With N12, we obtain for YNi2In in P63/mmc a density of states within about 0.4 eV of the Fermi level of 0.675 states/eV per atom.

Calculations on K2Pb2Ge2O7 in P-3 with DFT-PBEsol yield an energy of formation of -1.6 eV per atom.

Calculations on a neutral In monovacancy (V<sub>In</sub>) (site 4 of 5) in monoclinic ordered In<sub>0.875</sub>Ga<sub>0.125</sub>Te in C2, #5 (32-atom supercell) with DFT-PBEsol yield a mean outward shift of the defect site's first shell of neighbours of -0.064 Å and a largest shift of a host atom of 0.429 Å.

With DFT-HSE06, we obtain for tetragonal Ca<sub>2</sub>Mg<sub>3</sub>Y in P4/mmm, #123 a density of states within about 0.2 eV of the Fermi level of 0.775 states/eV per atom.

Calculations on VMo2C2 in R-3m with r2SCAN+SOC (remark: doubtful: it includes the strain energy of another functional's geometry) yield an energy of formation of -0.3 eV per atom.

Calculations on a (10-10)-oriented hexagonal Mg<sub>3</sub>PtAl<sub>3</sub>Ge<sub>2</sub> surface in P-62m, #189 (d<sub>slab</sub> = 5.8 Å) with DFT-HSE06 yield a theoretical band gap of 0.0 eV.

Calculations on a (110)-oriented orthorhombic Tl<sub>2</sub>Cu<sub>2</sub>SnSe<sub>4</sub> surface in Fmm2, #42 (d<sub>slab</sub> = 12.0 Å) with HISS yield a theoretical band gap of 1.6 eV.

With DFT-r2SCAN, we obtain for the (010) surface of Y5ZrN6 in C2/m (10.2 Å film) a density of states within about 0.2 eV of the Fermi level of 0.252 states/eV per atom.